Simulation summary

Σ7 (21-30) twin boundary in WC-type WC; r²SCAN; nearest-neighbour C–C spacing (minimum): 2.69 Å; d_min(C-W): 2.09 Å; nearest-neighbour W–W spacing (minimum): 2.73 Å
Σ5 (310)[001] symmetric tilt grain boundary in rock-salt TaC; r²SCAN; nearest-neighbour C–C spacing (minimum): 3.05 Å; d_min(C-Ta): 2.06 Å; nearest-neighbour Ta–Ta spacing (minimum): 3.05 Å
C (Fd-3m), under uniaxial tension along [110], all other stress components relaxed; r²SCAN (remark: past the first instability in r2SCAN); smallest carbon–carbon separation at maximum stress between atoms that were neighbours at zero strain: 1.5 Å; longest C–C bond length at peak stress (bonds as defined in the unstrained crystal): 1.82 Å